Computed values

Task: estimate the r²SCAN+rVV10 result for SrEuGeSe4 in Ama2.
Answer: magnetization M 0.00 μB/atom

Q: What does r2SCAN give for MgHf2Rh4Sn in R-3m?
A: The magnetization M is 0.12 μB/atom.